| formula | symmetry | case | theory | result |
|---|---|---|---|---|
| open-framework Si (Si24) | - | uniaxial [010] strain of -0.8% | r2SCAN | energy relative to the unstrained structure 0.835 meV per atom; uniaxial stress (tension positive) -1.538 GPa |
| GeBiTe2Se | C2 | -1% biaxial strain parallel to (001) | PET-OMat-S+D3(BJ) (machine-learned potential) | energy relative to the unstrained structure 1.258 meV per atom; average in-plane normal stress (+ tensile, − compressive) -0.656 GPa |
| ordered GaSe0.5S0.5 | R3m | +2% biaxial strain parallel to (0001) | rev-vdW-DF2 | energy relative to the unstrained structure 6.121 meV per atom; average in-plane normal stress (+ tensile, − compressive) 2.164 GPa |
| ordered Mg0.5Zn0.5S0.25Se0.75 | P3m1 | uniaxial [11-20] strain of -2% | r2SCAN | energy relative to the unstrained structure 1.930 meV per atom; uniaxial stress (tension positive) -1.324 GPa |